First-principles data

## α-cristobalite SiO2(101) at a hydroxyl coverage of 4.9 nm⁻² (one OH per silanol Si), reaction Y-O-H* + SiMe3(NMe2) → Y-O-SiMe3* + HNMe2 (next cycle's ligand exchange; following O-H* + YCp3 → O-Y(C5H5)2* + CpH and then O-Y(C5H5)2* + H2O → O-Y(C5H5)(OH)* + CpH and then O-Y(C5H5)(OH)* + H2O → O-Y(OH)2* + CpH; the grafted Y is bonded to three O and one OH of the surface), in-plane supercell area of 1.63 nm²
r2SCAN+rVV10 results
remark: a surface group had already gained or lost an atom, unlike in the equation; the reference surface relaxed to a lower form; the starting fragment isn't quite the equation's
ΔE_ZPE for the forward barrier from the adsorbed state: -0.03 eV
zero-point correction to ETS − E(separated reactants): -0.03 eV
zero-point energy correction to the adsorption energy before reaction: 0.01 eV
ZPE(separated products) − ZPE(separated reactants): 0.09 eV

## unpassivated Si(111)-2×2 surface with silicon adatoms, reaction B(CH3)3(g) → B(CH3)2* + CH3* (dissociative adsorption; B(CH3)2 goes to the Si rest atom and CH3 to the Si adatom) at an adatom and the nearest rest atom (bare Si and bare Si), A = 1.54 nm² per surface cell
r2SCAN+rVV10 results
zero-point correction to Ea from the adsorbed state: -0.04 eV
zero-point vibrational contribution to the energy of the activated complex, relative to the separated reactants: -0.04 eV
zero-point energy correction to the adsorption energy before reaction: 0.00 eV
ZPE(product) − ZPE(separated reactants): 0.02 eV

## Cl-terminated Ge(001)-(2×1), reaction PH3(g) + Cl* → PH2* + HCl(g) (exchange with a surface group; the two bonds swap partners) at a surface Ge atom, A = 2.56 nm² per surface cell
r2SCAN+rVV10 results
zero-point correction to Ea from the adsorbed state: -0.09 eV
zero-point vibrational contribution to the energy of the activated complex, relative to the separated reactants: -0.02 eV
zero-point energy correction to the adsorption energy before reaction: 0.07 eV
change in zero-point energy from the separated reactants to the separated products: -0.01 eV